Simulation summary

pristine rhodium (111) substrate, Zn atom (bonded to 3 Rh of the surface) of the adsorbed product of the step ZnEt* → Zn* + Et* (earlier: ZnEt2 dissociates at its bond to Et), coverage 1.01 per nm² by r²SCAN+rVV10 (remark: the product may have lower forms) -> shortest bond length Zn-Rh (to the surface) 2.48 Å, longest bond length Zn-Rh (to the surface) 2.51 Å, height above the adsorbate-free surface's top heavy atom 2.0 Å